Simulation summary

PBEsol at r²SCAN's lattice run on zinc-blende cadmium telluride, (Ag_Cd + P_Te) complex, charge +2, Cs symmetry (remark: the structure may be metastable in r2SCAN) finished: defect bond length d_P-Ag from a single-k-point calculation in the 64-site supercell = 2.315 angstrom